Calculated properties

At the HISS level, GaAl4AsSb4 (R3m, #160) (biaxially strained by +3% in the (0001) plane) shows a mean atomic volume of 29.0 Å^3/atom. At the DFT-PBEsol level, marcasite-type FeSe2 (Pnnm) (+3% biaxial strain in the (010) plane, other dimensions held) shows an E(ε) − E(0) of 28.53 meV atom⁻¹ and a ⟨σ_∥⟩ (tension positive) of 9.012 GPa.